We ran HSE06 on r²SCAN geometries on an K atom dissolved interstitially in amorphous GeO₂ (charge +1, Fermi level at the gap centre, ⟨lowest-energy site⟩ averaged over the simulation cells) (remark: not checked against measurements; a learned potential made the glass) and found that its formation energy with μ_K set to the energy of an isolated K atom is -4.80 eV. When the reaction Al-O + HF → Al-F + H-O of one molecule with one Al-O bond in a-Zr₂Al₂O₇ (at one 1.84 Å bond chosen for a low-energy saddle point, where the Al under attack has 5 O neighbours and the leaving O has 2 Al and 1 Zr, its other bonds lying at 99° and 106° to this one) is calculated with PBE0-D3(BJ) on r²SCAN+rVV10 geometries (remark: a learned potential made the glass), the theoretical electronic gap of the cell at k = 0 before the gas molecule enters is 6.20 eV.